First-principles data

We ran r2SCAN ΔSCF on r2SCAN+rVV10 geometries on a surface Hf atom (bonded to 6 O, and to O of the adsorbate; 1.5 Å below the adsorbate-free surface's top heavy atom) beside the adsorbed product of the step O-ZnEt* + H2O → O-Zn(OH)* + C2H6 (earlier: ZnEt2 binds at O-H and loses Et as C2H6) on hydroxylated m-HfO2(-111) slab with 2.3 singly coordinated and 2.3 bridge-bonded OH groups per nm² of surface (surface coverage 0.76 nm⁻²) (remark: its lab check passed, but had no case like this; the product may have lower forms; less sure for a transition metal in a compound) and found that its core-level Hf 4f7/2 binding-energy shift (relative to the substrate's own line) is 0.13 eV, its initial-state part of the Hf 4f7/2 shift (relative to the substrate's own line) is 0.01 eV and its final-state (screening) part of the Hf 4f7/2 shift (relative to the substrate's own line) is 0.12 eV.